Calculated properties

[HSE06 ΔSCF] SiO2 on Si(001) under 1.5% biaxial tension, Si atom (bonded to 1 H at 1.68 Å and 4 Si at 2.35 to 2.51 Å; bonded to the added H; 7.8 Å into the Si from the other interface) at interstitial H (charge -1; 8.8 Å into the Si from the interface) in a stack (remark: atoms' shifts narrowly missed their lab check; one small model of the interface; the frozen core made Si's shifts 12% too large in test molecules): Si 2p binding energy shift with respect to the average in the interior of defect-free silicon = -0.49 eV